Simulation summary

compound & symmetry & experimental value & method & E_f [eV atom⁻¹] \\
\hline
P2O3 & P2_1/c & P4O6 (P21/m): formation enthalpy -1640.1 kJ/mol, or -1.6998 eV/atom (derived using P4O10 formation enthalpy of -2983.1 kJ/mol) & r2SCAN+rVV10 & -1.7 \\
Ta2LaSrO3N3 & Pmc2_1 & - & HSE06 & -2.3 \\
InSb3O6 & C2 & - & r2SCAN+rVV10 & -1.5 \\
Cu2ZnTiSe4 & I-42m & - & r2SCAN & -0.7 \\
Fe8K5Te10 & I4/m & - & r2SCAN & -0.5 \\
CoReGd & Imma & - & r2SCAN & -0.1 \\
Fe5TiSi4 & R-3m & - & r2SCAN & -0.4 \\
CuAsTeSe & C2/m & - & r2SCAN+rVV10 & -0.1 \\